DFT results

crystal; space group; theory; formation energy [eV per atom]
tetragonal Co2 Li1 Se2; P-4m2, No. 115; r²SCAN; -0.49